Computed values

- ZrV3B8 (space group P6/mmm): r2SCAN volume 8 Å³/atom
- Cs2TiBr5I (space group I4mm), +1% biaxial strain in the (110) plane: r2SCAN lowest optical phonon at the zone centre (negative if imaginary) 27.02 cm⁻¹, mean electronic relative permittivity 3.688, long-wavelength refractive index (mean over directions) 1.921
- AlS₄W (space group Cmmm, #65): optPBE-vdW lowest optical phonon at the zone centre (negative if imaginary) -143.8 cm⁻¹
- AlBaGaSn₂ (space group I4̄m2, #119): PET-MAD-S 1.6 (machine-learned potential) (remark: doubtful: it relaxed to a cell whose proportions differ from the given one's by over 8%; without LO-TO splitting) top optical phonon 222 cm-1
- Gd₂MnNi₂ (space group Immm, #71): MS-B86bl (remark: doubtful: it includes the strain energy of another functional's geometry) energy of formation -0.3 eV/atom
- Zr4PdZn (space group P4/mmm): optB88-vdW volume 20 Å³/atom
- AlCuLaSi₂ (space group I4̄m2, #119): r2SCAN density 5.230 g/cm³, mean distance to the nearest neighbour 2.629 Å, lattice constant a 4.123 Å, lattice constant c 10.67 Å, mean distance from the La site to its 16 nearest neighbours 3.270 Å
- LaCd2HgSi (space group I4mm): PET-OMat-S (machine-learned potential) elastic constant C44 35.84 GPa, Poisson's ratio (Hill average) 0.284, longitudinal speed of sound in a polycrystal 3.650 km/s, transverse speed of sound in a polycrystal 2.004 km/s, elastic Debye temperature 231.0 K
- ordered Ga₀.₇₅Al₀.₂₅Sb (space group Amm2, #38), +1.2% uniaxial strain parallel to [001]: HSE06 calculated smallest direct gap 0.825 eV, energy relative to the unstrained cell 0.846 meV/atom, uniaxial stress, positive in tension 0.784 GPa
- ordered PtI₀.₅Br₁.₅ (space group P1, #1), biaxial ε_∥ = -2%, (001) plane: PBEsol (remark: doubtful) static permittivity 10
- Ag₂Ca₃P₄Zn₂ (space group P3̄m1, #164): HSE06 energy of formation -0.8 eV/atom
- CdAgZn (space group P-6m2): PBEsol density of states within about 0.2 eV of the Fermi level 0.223 states/eV per atom, mean Fermi velocity 11.87 10⁵ m/s, shear modulus (Hill average) 29.31 GPa, Young's modulus (Hill average) 79.59 GPa, elastic constant C11 158.0 GPa, elastic constant C12 87.41 GPa
- SSe₂Te₂Zn₅ (space group R3m, #160): PBEsol mean electron mass 0.09 m_e
- NbS₂ (niobium(IV) sulfide) (space group R3̄m, #166), biaxial ε_∥ = -1%, (0001) plane: r2SCAN+D3(BJ) volume 19 Å³/atom
- Al₂As₃B₂P (space group Cm, #8): r2SCAN+D3(BJ) volume 17 Å³/atom
- L12 TiIr3 (space group Pm-3m): r2SCAN density of states within about 0.2 eV of the Fermi level 0.648 states/eV per atom, mean Fermi velocity 4.910 10⁵ m/s, Drude plasma energy (mean over directions) 5.996 eV, resistivity times mean free path, ρλ (mean over directions) 7.941 10⁻¹⁶ Ω m²
- PtNi2Si2 (space group P4/mbm): r2SCAN energy of formation -0.5 eV/atom
- L21 AlHfPd₂: PBEsol energy of formation -0.8 eV/atom
- AlNbZn₂ (space group P4/mmm, #123): PBEsol elastic constant C13 86.87 GPa, elastic constant C33 236.8 GPa, elastic constant C44 103.9 GPa, Drude plasma energy (mean over directions) 4.866 eV, Drude plasma energy (in the basal plane) 4.897 eV, Drude plasma energy (along c) 4.804 eV
- Cd₃Hg₂Se₂Te₃ (space group R3m, #160): Stillinger-Weber (force field) shear modulus (Hill average) 20.37 GPa, Young's modulus (Hill average) 53.30 GPa, elastic constant C11 75.49 GPa, elastic constant C12 32.40 GPa, elastic constant C13 30.45 GPa, elastic constant C33 79.72 GPa
- As₂B₄InP₃ (space group R3m, #160): r2SCAN+SOC calculated band gap 0.0 eV
- CHfNTi (space group R3m, #160), under an applied pressure of 7.5 GPa: r2SCAN density of states within about 0.2 eV of the Fermi level 0.284 states/eV per atom, mean Fermi velocity 7.006 10⁵ m/s
- Zn3Ga2O6 (space group R3m): PET-OMat-S (machine-learned potential) volume 12 Å³/atom
- Nb2C (space group P-3m1), -2.4% uniaxial strain along [0001]: CHGNet 0.3.0 (machine-learned potential) lowest optical phonon at the zone centre (negative if imaginary) 51.84 cm⁻¹
- LiLuNiSn (space group F4̄3m, #216): PBEsol lowest optical phonon at the zone centre (negative if imaginary) 149.0 cm⁻¹
- SnSi4Ge2C (space group Pm), +2% biaxial strain in the (001) plane: HSE06 volume 20 Å³/atom
- Al₂Ga₂In₃P₇ (space group R3m, #160): PBE0 calculated band gap 2.4 eV
- CoKTe₂ (space group R3m, #160): PBEsol shear modulus (Hill average) 25.48 GPa, Young's modulus (Hill average) 64.50 GPa, elastic constant C11 98.54 GPa, elastic constant C12 34.80 GPa, elastic constant C13 23.96 GPa, elastic constant C33 63.46 GPa
- SnTi (space group P6/mmm, #191): TPSS (remark: doubtful) volume 22 Å³/atom
- Be3Hg2ZnTe6 (space group P3m1): PBEsol hole mass (harmonic mean over directions) 0.176 m_e, shear modulus (Hill average) 22.55 GPa, Young's modulus (Hill average) 58.76 GPa, elastic constant C11 76.65 GPa, elastic constant C12 32.28 GPa
- Cd₃S₂Se (space group Cmc2₁, #36): r2SCAN density 5.016 g/cm³, mean distance to the nearest neighbour 2.564 Å, lattice constant a 12.67 Å, lattice constant b 7.310 Å, lattice constant c 6.867 Å, mean distance from S to its 4 nearest neighbours 2.548 Å
- InOSr₃ (space group Pm3̄m, #221): SevenNet-l3i5 (machine-learned potential) shear modulus (Hill average) 21.18 GPa, Young's modulus (Hill average) 53.50 GPa, elastic constant C11 61.99 GPa, elastic constant C12 25.45 GPa, elastic constant C44 23.37 GPa, Poisson's ratio (Hill average) 0.263